We ran r2SCAN ΔSCF on r2SCAN+rVV10 geometries on a surface Si atom (bonded to 2 Si and Ge, and to O of the adsorbate; 3.4 Å below the adsorbate-free surface's top heavy atom) beside adsorbed atomic O on Si0.5Ge0.5(100)-(2×1), with one Cl on each dimer atom (coverage 0.82 per nm²) (remark: one random arrangement of the alloy; a bond of the surface opens) and found that its Si 2p3/2 BE (vs. E_vac of the adsorbate-free surface, one-point calibration to experiment) is 106.04 eV, its Si 2p3/2 binding energy shift relative to the substrate peak is 0.73 eV, its initial-state Si 2p3/2 chemical shift referenced to the substrate signal is 0.37 eV and its core-hole screening contribution to the Si 2p3/2 BE shift relative to the substrate signal is 0.36 eV.
When the gas-phase ligand exchange Ru(acac)2(CO)2 + Al(CH3)2Cl → Ru(acac)Cl(CO)2 + Al(acac)(CH3)2 (acac: acetylacetonate) is calculated with r2SCAN-D4//ωB97X-D3(BJ) (remark: not checked against measurements), the enthalpy of the singlet transition state for step 2 of 2 relative to the separated reactants at 298 K is -75.4 kJ/mol.
We ran r²SCAN on Mg on Al's site next to interstitial H in θ-Al2O3 [C2/m] (charge 0, C1 symmetry, atom: the defect's H, with 1 O as neighbours) and found that its largest principal self-force constant with all other atoms frozen is 38.0 eV/Å², its second-largest eigenvalue of the single-atom Hessian (all other atoms frozen) is 5.37 eV/Å², its smallest eigenvalue of the on-site force-constant matrix with all other atoms held fixed is 1.80 eV/Å² and its harmonic zero-point energy difference (H minus D) is 90 meV.
We ran binary-encounter-Bethe (BEB) theory on Hartree-Fock orbitals with an ωB97M-V threshold on gaseous YCl3(py) (name: trichloro(pyridine)yttrium) (remark: not checked against measurements) and found that its total electron-impact ionization cross section at 12 eV is 0.374 Å², its total electron-impact ionization cross section at 15 eV is 3.58 Å², its total electron-impact ionization cross section at 20 eV is 8.97 Å², its total electron-impact ionization cross section at 30 eV is 16.5 Å², its total electron-impact ionization cross section at 50 eV is 22.8 Å² and its total electron-impact ionization cross section at 70 eV is 24.2 Å².
When GaAlAs2 in the P-4m2 structure with 1.56% substitution of As by Si (3.4×10²⁰ cm⁻³) (long-range-ordered alloy, regularly spaced neutral dopants, constrained to the pristine r2SCAN cell, no SO coupling) is calculated with TASK on r2SCAN geometries (remark: not checked against measurements), the host-core-aligned shift of the valence band maximum (VBM) with doping is 0.100 eV, the spectral weight retained by the valence band edge is 88 %, the Si contribution to the valence band maximum is 5.2 %, the CBM energy of the doped crystal relative to the pristine CBM, after alignment at the host cores is 0.036 eV, the unfolded spectral weight of the conduction band minimum is 99 % and the Si character of the CBM is 0.2 %.
When an O atom (bonded to 3 Ga at 1.82 to 2.19 Å) in amorphous Ga2O3 (a-Ga2O3) (non-defective cell, melt-quench realization 6) is calculated with LAK on r2SCAN geometries (remark: such values missed their lab check; a learned potential made the glass; the sign means little, as η is near 1), the ¹⁷O quadrupolar coupling constant C_Q is 4.40 MHz.
We ran r²SCAN on an In atom (bonded to 4 O; to 5 O without the defect; 2.23 Å from the defect) at an O vacancy (charge 0; the missing O was bonded to 2 In and 2 Zn; nearest metals Zn at 1.8 Å, In at 2.2 Å, In at 2.2 Å, Zn at 2.4 Å and Zn at 3.1 Å) in amorphous indium-zinc oxide (1:3 In:Zn) (remark: such values missed their lab check, which had only other elements; a learned potential made the glass; it may ionize in a larger cell) and found that its ¹¹⁵In quadrupole coupling C_Q (eQV_zz/h) is 125 MHz and its EFG asymmetry parameter η is 0.54.
When the interstitial-interstitial B–H complex in molybdenum [No. 229] (periodic simulation cell of 108 sites) is calculated with PBEsol on rescaled r2SCAN geometries (remark: not checked against measurements; only an order of magnitude, with no vibrational entropy), the log10 of the equilibrium association constant K = [XY]/([X][Y]) in dilute solution at 100 °C (pair and free-solute concentrations per host atom) is 1.9 and the log10 of the equilibrium association constant K = [XY]/([X][Y]) in dilute solution at 400 °C (pair and free-solute concentrations per host atom) is 1.4.
We ran r2SCAN+rVV10 on a slab model of the tetragonal Hf0.5Zr0.5O2 (101) surface (P42/nmc, free-standing, 6 cation layers) (indexed on a 3.6 × 3.6 × 5.2 Å cell, Hf and Zr in alternate planes, with 2 H2O taken up on each face, doped with 1 Si for Hf per 45 Å² cell, dopants in the second cation layer at the face with the higher vacuum level before doping) (remark: not checked against measurements) and found that its Si incorporation energy with uptake of α-cristobalite SiO2 and release of monoclinic HfO2 is 0.447 eV per Si.
When one H atom on free-standing monolayer h-BN with a 21.8° tilt grain boundary of pentagons and heptagons containing B–B bonds (the relaxed defect's faces differ, one named the top side) is calculated with transition-state theory on rev-vdW-DF2 on r2SCAN+rVV10 geometries (remark: not checked against measurements; the atom probably desorbs more easily than it passes; rough, by a factor of ten or more; no tunnelling), the log10 k_pen (s⁻¹), from where it lands from above, 25 °C is -15.3 and the log10 k_pen (s⁻¹), from where it lands from above, 400 °C is 0.6.
We ran r2SCAN-D4/SMD//B3LYP-D4 on the aqueous cleavage of the Ti-N bond of Ti(OOH)(OH)2-NHTi(OH)3 (a cluster model of titanium nitride in peroxide) by F⁻ (with 3 extra explicit water molecules and 1 M etchant, route where the new group first attaches to the metal) (remark: this method missed its lab check; includes the metal's uptake of water; the metal may hold too few waters; forms with a further bridge, which can be much lower, were left out) and found that its reactant-complex free energy at 25 °C, referenced to the free reactants is 2.3 kJ/mol, its Gibbs energy of activation Δ‡G for TS1 measured from the isolated reactants (formation of the Ti-F bond, 25 °C) is 19.8 kJ/mol, its relative free energy of the pre-cleavage intermediate carrying a new non-aqua ligand on the metal (25 °C, sum of isolated reactants set to zero) is -17.0 kJ/mol, its Gibbs free energy of TS2 (Ti–N bond cleavage) relative to the separated reactants at 25 °C is -12.4 kJ/mol and its G(product complex) − G(separated reactants) at 25 °C is -116.2 kJ/mol.
When orthorhombic Pca2₁ ZrO2 ((101) film, equibiaxial strain 0%, lowest known unconstrained path from this search for polarization switching in 32 f.u.) is calculated with HSE06 on r2SCAN+rVV10 geometries (remark: not checked against measurements; its saddle is one of uniform reversal), the barrier height for polarization switching is 41.3 meV per formula unit.
We ran ωB97M-V/SMD//B3LYP-D4 on the second transition state in the aqueous cleavage of the Si-O bond of Si-OH at a corner of the cage Si4O6, whose other corners bear H (a cluster model of SiO2) by water (helped by H3PO4) (3 further explicit waters, etchant at 1 mol/L, associative path; at this point: 2 H transfers) (remark: a structure keeps a stray imaginary mode) and found that its Si(central)–O(leaving) Wiberg index is 0.77, its intrinsic atomic orbital (IAO) charge on the Si center is 1.86 e and its leaving-oxygen IAO charge is -0.89 e.
When an O atom (bonded to 1 In and 2 Ga; 2.09 Å from the defect) at an O vacancy holding two H (charge +2; as one H on metal and a hydroxyl; the missing O was bonded to 2 In and 1 Ga; nearest metals Ga at 1.9 Å, In at 2.7 Å, Ga at 3.0 Å, Ga at 3.2 Å and In at 3.4 Å) in amorphous indium-gallium oxide (1:2 In:Ga) is calculated with r²SCAN (remark: such values missed their lab check; a learned potential made the glass), the ¹⁷O quadrupolar coupling constant C_Q is 5.27 MHz and the EFG asymmetry parameter η is 0.20.
We ran optB88-vdW on rev-vdW-DF2 geometries on an ordered monolayer of the phosphonic acid C18H39O3P (R-PO(OH)2 → RPO3H* + ½ H2, R = octadecyl) on pristine Pt(111) (remark: this kind of calculation missed its lab check; at one density or more, includes a rearrangement of the surface) and found that its surface density that minimises the energy per adsorbed molecule (3.75, 4.28 and 5 compared) is 3.75 molecules/nm².
When an ordered monolayer of the phosphonic acid C12H27O3P (R-PO(OH)2 → RPO3H* + ½ H2, R = dodecyl) on bare WC(0001), ending in W (grafting density 3.9 molecules/nm², 2 per simulation cell) is calculated with r2SCAN+rVV10 on rev-vdW-DF2 geometries (remark: this kind of calculation missed its lab check; such changes were mostly too negative), the work function shift relative to the uncoated surface is -2.90 eV.
When the unimolecular gas-phase decomposition of BH2(NiPr2) to BH2 + NiPr2 is calculated with ωB97M-V//ωB97X-D3(BJ) (remark: not checked against measurements), the BDE(0 K) is 5.63 eV.
When a boron–scandium defect pair (BSi–ScSi) in 4H-carborundum (4H polytype, charge -1, spin 1/2, on the hexagonal site of Si and the quasi-cubic site of Si, about Cs symmetry, nucleus: C with 4 Si at 1.87 to 1.90 Å, 2.81 Å from the atom with the most spin, mean of 2 alike) is calculated with DD-PBE0 on HSE06 geometries, the ¹³C isotropic hyperfine parameter a_iso is 15.8 MHz, the ¹³C anisotropic hyperfine parameter b (A∥ = a + 2b) is 5.58 MHz and the Voronoi atomic spin population ρ is 0.050 electrons.
When the reaction Ge-O + CH3OH → Ge-OCH3 + H-O of one molecule with one Ge-O bond in non-crystalline GeO2 (average of 3 typical bonds) is calculated with PBE0-D3(BJ) on r2SCAN+rVV10 geometries (remark: barely checked against measurements; a learned potential made the glass; probably about 0.2 eV too low, to judge by coupled cluster on molecules; at some sites the attacked bond doesn't fully break; at some sites a higher saddle may lie on the way), the transition-state energy relative to the gas-phase molecule and pristine glass is 1.08 eV.
When a free-standing (11-20) film of 8 cation layers cut from hexagonal (P-3m1) La2O3 (indexed on a 3.9 × 3.9 × 6.1 Å cell, with 2 HF taken up on each face per 41 Å² cell) is calculated with r2SCAN+rVV10 (remark: not checked against measurements; sensitive to the arrangement of H; the k-mesh can miss a band edge), the electron affinity from the bulk CBM, averaged over both surfaces is 0.96 eV.
When a C atom (in a molecule with no bond to the surface; bonded to 3 H and O; one of 3 alike) of intact adsorbed B(OMe)3 on SiO2(101) (α-cristobalite, single SiOH: 4.9 nm⁻²) (adsorbate coverage of 0.61 per nm²) is calculated with HSE06 ΔSCF on r2SCAN+rVV10 geometries (remark: its lab check passed, but had no case like this), the C 1s BE (vs. E_vac of the adsorbate-free surface, one-point calibration to experiment) is 292.44 eV.
When a Zn atom (bonded to 3 O; to 4 O without the defect; 1.93 Å from the defect) at an O vacancy holding one H (charge -1; as H on metal; the missing O was bonded to 1 Ga and 3 Zn; nearest metals Zn at 1.7 Å, Ga at 1.9 Å, Zn at 1.9 Å, Zn at 2.0 Å and Zn at 3.5 Å) in amorphous Ga-Zn oxide (Ga:Zn = 1:2) is calculated with LAK on r2SCAN geometries (remark: such values missed their lab check; a learned potential made the glass; it may ionize in a larger cell; metals trap two of the electrons, and in HSE06 such forms are almost never as stable as charge +1; the sign means little, as η is near 1), the zinc-67 quadrupolar coupling C_Q is -16.1 MHz.
When an O atom (bonded to 1 In, 1 Ga and 1 Zn; 3.58 Å from the defect) at an O vacancy (charge +2; the missing O was bonded to 2 In and 2 Zn; nearest metals Zn at 2.4 Å, In at 2.6 Å, Zn at 2.6 Å, In at 2.7 Å and In at 3.3 Å) in amorphous phase of In-Ga-Zn-O with 5:1:3 cation stoichiometry is calculated with r²SCAN (remark: not checked against measurements; a learned potential made the glass; includes a lasting rearrangement of the glass; without the cell's charged background, about 0.2 eV higher per unit of positive charge; with the core hole its sign may differ), the initial-state ΔBE(O 1s) vs. the O mean in the defect-free film is 0.49 eV and the initial-state contribution to the O 1s binding energy shift, referenced to the same atom with no defect present is 0.01 eV.
When an oxygen–yttrium defect pair (OF–YCa) in α-calcium difluoride (lowest-energy configuration for each charge state) is calculated with HSE06 (remark: not checked against measurements), the triply degenerate eigenvalue of the elastic dipole tensor (q = 0, > 0 for dilatation of the crystal) is 0.0 eV.